monoclinic ReN2 (space group P21/c) by PBEsol => shear modulus of elasticity 265 GPa, E 655 GPa
hexagonal CaPd3 (space group P63/mmc) by r2SCAN => shear modulus of elasticity 28 GPa, E 77 GPa
CaScO2 (space group R-3m) by r2SCAN => shear modulus of elasticity 104 GPa, E 255 GPa
orthorhombic Ca7Ni13 (space group Cmcm) by r2SCAN => shear modulus of elasticity 40 GPa, E 105 GPa